Calculated properties

Measurements on unstrained SiC (6H, P63mc) find a band gap of 2.9 eV (300 K, indirect). We ran PBE0@PBE on 6H-silicon carbide (biaxial ε∥ = -2.4%, (112̄0) plane) and found that its computed band gap Eg is 3.30 eV.